First-principles data

When an Y_In center (site 1 of 2) in γ-InSe (R3m, #160) (1-in-14 replacement) is calculated with rVV10, the lattice constant a is 4.155 Å, the lattice constant c is 24.91 Å, the mean distance from the doped site to its 4 nearest neighbours is 2.850 Å and the change in volume per atom is 0.822 %.

When a Co_Pd center in intermetallic PdAl2 (Fm-3m, #225) (1-in-8 replacement) is calculated with r²SCAN, the lattice constant a is 5.868 Å, the mean distance from the doped site to its 8 nearest neighbours is 2.424 Å and the change in volume per atom is -1.744 %.